a-SiO2 (4.1 OH/nm²), B atom (bonded to 3 O of the surface) of the adsorbed product of the step O-H* + (O)2BCl* → (O)3B* + HCl (earlier: BCl3 binds at O-H and loses Cl as HCl, then the grafted group loses Cl as HCl to another O-H), θ = 0.69 nm⁻² / PBEsol ΔSCF on r2SCAN+rVV10 geometries (remark: not checked against measurements; one small patch, and a learned potential made the glass; the surface is metastable, as it has a lower form; the product may have lower forms) / XPS chemical shift of B 1s vs. B bonded to 3 Cl in BCl3(g): -0.99 eV